Q: What does ωB97X-D3(BJ) give for the gas-phase reaction Mo(MeCp)(CO)(NO) + SiH(OSiH3)3 → MoH(Si(OSiH3)3)(MeCp)(CO)(NO) (second reactant: a molecular model of a hydride; surface modeled: silica)?
A: The Hirshfeld charge of Mo in the first reactant is 0.43 e, the d(H–Si) of the reacting bond in the second reactant is 1.47 Å and the Mayer bond order in reactant 2 of the H–Si bond involved in the reaction is 0.97.